Simulation summary

According to PBEsol (partly with r²SCAN force constants) + T-matrix and Boltzmann transport, a platinum-for-silicon substitution in 3C-SiC (1×10²⁰ cm⁻³ of defects in the +2 charge state, neglecting phonon-carrier scattering) (remark: the same calculation in r2SCAN missed its lab check on dopants that give free carriers; from a small supercell, whose images affect the defect strongly) has a mean inverse phonon lifetime at 2 THz from the defect mass difference alone of 4.6 ns⁻¹, a mean inverse phonon lifetime at 3 THz from the defect mass difference alone of 73 ns⁻¹, a mean inverse phonon lifetime at 4 THz from the defect mass difference alone of 800 ns⁻¹, a mean inverse phonon lifetime at 6 THz from the defect mass difference alone of 110 ns⁻¹, a mean inverse phonon lifetime at 8 THz from the defect mass difference alone of 64 ns⁻¹ and a mean inverse phonon lifetime at 12 THz from the defect mass difference alone of 69 ns⁻¹.